Computed values

Compound & Symmetry & Case & Method & Remark & Result & lab value \\
\hline
WPtNi6 & P4/mmm, tetragonal & - & AM05 & - & density of states within about 0.2 eV of the Fermi level 0.779 states/eV per atom & - \\
Cd6Cu & R-3, rhombohedral & - & GGA-PBEsol & - & lattice constant a 7.627 Å; lattice constant c 8.117 Å; density 8.992 g/cm³; mean distance to the nearest neighbour 2.855 Å & - \\
MnF3 & Pm-3m, cubic & ferromagnetic order & OFR2 & doubtful: it includes the strain energy of another functional's geometry & formation energy -2.49 eV per atom & MnF3 (C2/c): formation enthalpy = -261 kcal/mol (298.15 K) \\
MnCo2Ni5 & Cmmm, orthorhombic & - & GGA-PBEsol & - & volume 10.6 Å³ per atom & - \\
TiMo4 & C2/m & +1% biaxial strain in the (010) plane & EAM (force field) & - & volume 16.2 Å³ per atom & - \\
MgCd2Zn3S6 & P3m1 & - & GW (G0W0 from PBE) & - & calculated smallest direct gap 2.487 eV & - \\
HfWSe2Te2 & P3m1 & at 1.5 GPa & DFT-LDA & - & density of states within about 0.2 eV of the Fermi level 0.309 states/eV per atom & - \\
Os2PO5 & I4_1/amd, tetragonal & ε_[001] = -1%, uniaxial & r2SCAN meta-GGA & - & mean transverse strain 0.268 % & - \\
Sc2Cu2S5 & P42/m & - & GGA-PBEsol & - & lowest optical phonon at the zone centre (negative if imaginary) -71.68 cm⁻¹ & - \\
CsK2F3 & P-3m1 & - & G0W0+BSE & - & binding energy of the lowest direct exciton 1.512 eV; energy of the lowest bright exciton 7.812 eV; refractive index at 589 nm with excitons 1.490 & - \\
TaMnNi5Rh & Pmmm & - & vdW-DF-C09 & - & density of states within about 0.2 eV of the Fermi level 0.811 states/eV per atom; spin polarisation near the Fermi level 3.16 %; largest spin moment on one atom 3.284 μB & - \\
wolframite InNbO4 & - & uniaxial [100] strain of +1.6%, laterally clamped & r2SCAN meta-GGA & - & hole mass (harmonic mean over directions) 1.971 m_e; energy relative to the unstrained cell 2.234 meV/atom; uniaxial stress, positive in tension 4.216 GPa & - \\
CrMo2C2 & R-3m, rhombohedral & at the lattice parameters of VMo2C2 & r2SCAN meta-GGA & - & magnetic moment 0.37 μB per atom & - \\
HfMoNb & P4/nmm & - & GGA-PBEsol & without LO-TO splitting & highest zone-center phonon 228 cm⁻¹ & - \\
Pb2NbIrO6 & Fm-3m & - & SevenNet-l3i5 (machine-learned potential) & - & bulk modulus 200 GPa & - \\
RuPt & P4/mmm, tetragonal & - & HSE06 hybrid DFT & - & volume 14.2 Å³ per atom & - \\
NaNCO & R3m, rhombohedral & - & HSE06 hybrid DFT & - & calculated smallest direct gap 6.059 eV & - \\
ScGeTaO6 & P4_2nm, tetragonal & - & mBJ & - & electron effective mass 1.72 electron masses & - \\
Zr2MnZn & P4/mmm & at 7.5 GPa & GGA-PBEsol & - & density of states within about 0.2 eV of the Fermi level 0.735 states/eV per atom; mean Fermi velocity 3.622 10⁵ m/s & - \\
AgCuCl6 & R-3 & at 4.5 GPa & GFN1-xTB (tight binding) & - & density of states within about 0.2 eV of the Fermi level 0.660 states/eV per atom & - \\
C12H10S2 & P21/c & - & HSE06+D3 & - & volume 11.4 Å³ per atom & - \\
GeSeTe & Immm, orthorhombic & - & r²SCAN+D3(BJ) & - & lattice constant a 3.759 Å; lattice constant b 7.801 Å; lattice constant c 12.32 Å; density 5.135 g/cm³; mean distance to the nearest neighbour 2.478 Å; shortest distance from Te to its first shell of neighbours 2.597 Å & GeSeTe (β): density = 5.2 g/cm³ (after shock compression) \\
NaScS2 & R-3m, rhombohedral & - & QSGW & - & calculated smallest direct gap 5.070 eV & - \\
Ge4Se5S & C2/m, monoclinic & - & GGA-PBEsol & - & density 5.488 g/cm³; mean distance to the nearest neighbour 2.556 Å; lattice constant a 16.14 Å; lattice constant b 3.645 Å; lattice constant c 7.572 Å; β of the conventional cell 102.9 ° & - \\